V_O in a-In-Ga-Zn-O (In:Ga:Zn = 5:1:3), number of atoms: 168, sample index: 6, Fermi level: CBM, reference: ½O2
functional: HSE06 (relaxed in HSE06)
remark: a learned potential made the glass; not checked against measurements
formation energy E^f[X^q] of the lowest-energy site, q = +2: 1.34 eV
formation energy E^f[X^q] of the lowest-energy site, q = 0: 2.50 eV